Simulation summary

We ran rev-vdW-DF2 on the band of the antisymmetric deformation of SiH3 bonded to Ge (2 modes per cell) at the reacting site after the step SiH3Cl(g) → SiH3* + Cl* (at neighbouring atoms of two dimers in one row (bare Ge and bare Ge)) on otherwise hydrogen-saturated 2×1 silicon (001) surface (cell area 2.4 nm²) (remark: not checked against measurements; the product may have lower forms) and found that its out-of-plane IR intensity per cell is 3.1 km/mol. When the band of the symmetric N-H stretch of weakly hydrogen-bonded NH2 bonded to Si (2 modes per cell) at the reacting site after the step N-H* + Hf(MeCp)2Me(OMe) → N-Hf(MeCp)2(OMe)* + CH4 on β-Si3N4(0001) functionalized with NH2 at 6.0/nm² and NH at 6.0/nm² (cell area 1.5 nm²) is calculated with PBEsol (remark: not checked against measurements; the product may have lower forms; rough, from few k-points), the IR band intensity per simulation cell (sum over both field directions parallel to the surface) is 130 km/mol. We ran r²SCAN+rVV10 on the band of the bend of OH bonded to two Al (the highest in wavenumber of 5 such; one mode per cell) at the reacting site after the step O-H* + MoCl5 → O-MoCl4* + HCl on hydroxylated α-Al2O3(0001) surface with 15.3 bridging OH groups per nm² (cell area 1.4 nm²) (remark: not checked against measurements; the product may have lower forms) and found that its out-of-plane IR intensity per cell is 0.8 km/mol. We ran PBEsol on the band of the skeletal bend at N bonded to two C and Hf (mixed with the skeletal bend at Hf bonded to five N; the lower in wavenumber of 2 such; one mode per cell) at the reacting site after the step N-H* + Hf(NEtMe)4 → N-Hf(NEtMe)3* + HNEtMe on SiO2(101) (α-cristobalite, 4.9 NH2/nm²) (cell area 1.6 nm²) (remark: not checked against measurements; one of several forms of this termination; the product may have lower forms; less sure, as it couples to atoms that were held) and found that its out-of-plane IR intensity per cell is 7.9 km/mol. When the band of the scissor of NH2 bonded to N and Ru (one mode per cell) at the reacting site after the step N2H4 → NHNH2* + H* (N2H4 dissociates at a bond to H) on clean Ru(0001) (cell area 1.0 nm²) is calculated with r²SCAN+rVV10 (remark: not checked against measurements; the product may have lower forms), the out-of-plane IR intensity per cell is 18 km/mol. We ran rev-vdW-DF2 on the band of the symmetric Hf-O stretch of OH bonded to two Hf (mixed with the symmetric Hf-O stretch of O bonded to two Hf; skeletal bend at Hf bonded to two Cl and three O; one mode per cell) at the reacting site before the step (O)2HfCl2* + H2O → (O)2HfCl(OH)* + HCl (earlier: HfCl4 binds at O-H and loses Cl as HCl, then the grafted group loses Cl as HCl to another O-H) on hydroxylated m-HfO2(-111) with 2.3 terminal and 2.3 bridging OH groups per nm² (cell area 1.3 nm²) (remark: not checked against measurements; less sure, as it couples to atoms that were held) and found that its out-of-plane IR intensity per cell is 5.5 km/mol. When the band of the twist of GeH2 bonded to two Ge (mixed with the wag of GeH2 bonded to two Ge; 2 modes per cell) at the reacting site before the step H* + H* → H2(g) (with both atoms from the first of two neighbouring top atoms that aren't dimerised (GeH-H and GeH-H); each site atom also has an outer H) on hydrogen-covered 2×1 germanium (001) surface (cell area 2.6 nm²) is calculated with r²SCAN+rVV10 (remark: not checked against measurements; this method's intensities are noisy on Si and Ge, and weak ones by twofold or more), the out-of-plane IR intensity per cell is 0.0 km/mol. We ran r²SCAN+rVV10 on the band of the symmetric N-H stretch of weakly hydrogen-bonded NH2 bonded to Al (one mode per cell) at the reacting site after the step N-H* + Hf(NMe2)4 → N-Hf(NMe2)3* + HNMe2 on NH2/H-terminated AlN(10-10) (one NH2 on each surface Al, one H on each surface N) (cell area 0.9 nm²) (remark: not checked against measurements; noisy force constants; the product may have lower forms) and found that its out-of-plane IR intensity per cell is 4.3 km/mol. When the band of the rock of CH3 bonded to C (mixed with the C-C stretch of CH3 bonded to C; the 3rd highest in wavenumber of 3 such; 3 modes per cell) at the reacting site after the step AsH2C(CH3)3(g) → AsHC(CH3)3* + H* (at two bonded surface atoms (bare Al and bare As)) on clean AlAs(110) (1.4 nm² cell) is calculated with rev-vdW-DF2 (remark: not checked against measurements; the product may have lower forms), the out-of-plane IR intensity per cell is 0.5 km/mol. We ran r²SCAN+rVV10 on the band of the bend of OH bonded to three In (the lower in wavenumber of 2 such; one mode per cell) at the reacting site after the step O-H* + MoO2Cl2 → O-MoO2Cl* + HCl on hydroxylated bixbyite In2O3(111), with 3.4 bridging OH per nm² (1.8 nm² cell) (remark: not checked against measurements; the product may have lower forms) and found that its out-of-plane IR intensity per cell is 2.0 km/mol.